## SiO2(110) (I-42d)/InOF(011) (Fddd) junction
r2SCAN+rVV10 results
ideal work of separation (W_sep): 1.10 J/m^2
interface dipole: 0.90 eV